First-principles data

monoclinic LaScP2O2N4 [C2/c] / HSE06 hybrid DFT / theoretical min. direct gap: 4.47 eV / theoretical E_g^SOC: 4.23 eV / ρ: 4.73 g/cm^3 / E_hull (compound itself excluded from the hull): 118 meV per atom